DFT results

Ta2NbS6 in C2/m was studied in DFT-r2SCAN, where its K0 equals 33 GPa.